Calculated properties

| crystal | symmetry | case | theory | remark | E(pair) − E(isolated defects) [eV] |
|---|---|---|---|---|---|
| rhombohedral Bi8Se5Cl | R-3m, #166 | far pair | rVV10 | doubtful | 0.248 |
| triclinic Cu2As2ClF9 | P1, #1 | far pair | TM | not the ground state; doubtful: it includes the strain energy of another functional's geometry | -0.498 |
| triclinic Ba6Ni2SiO7 | P1, #1 | close pair | r²SCAN0 | doubtful: it includes the strain energy of another functional's geometry | -2.926 |
| monoclinic AlGe13C2 | Cm, #8 | middle pair | GFN1-xTB (tight binding) | doubtful: it includes the strain energy of another functional's geometry | 0.083 |
| triclinic Pd8ON15 | P1, #1 | far pair | hybrid DFT (HSE06) | doubtful: it includes the strain energy of another functional's geometry | -0.266 |
| monoclinic Mg7AgSi4 | Cm, #8 | far pair | MACE-MPA-0 (machine-learned potential) | - | 0.060 |
| AuSi7C8 | Cm | far pair | DFT (PBEsol) | - | -1.896 |
| monoclinic ZnW8N9 | Cc, #9 | middle pair | hybrid DFT (HSE06) | doubtful: it includes the strain energy of another functional's geometry | 0.453 |